First-principles data

Hf4VRuN4 (Cm) by r²SCAN => average distance from the Ru site to its 3 nearest neighbors 2.133 Å